Compound; Symmetry; Method; Remark; Result
Cs2NaLaH6; Fm-3m; r2SCAN+U ΔSCF, scaled to measurement; -; estimated E_abs (Ce³⁺, lowest 4f→5d) 2.22 eV
WCa₃₅N₁₂Te₁₈(12̄0) surface; No. 1; r2SCAN+rVV10; may be polar; surface energy 0.7 J/m2
FeCo4; I4/m; r²SCAN; -; minimum site-exchange energy of two unlike atoms 0.11 eV
Y8Sc23TcO48; P2; HSE06; -; theoretical band gap 2.3 eV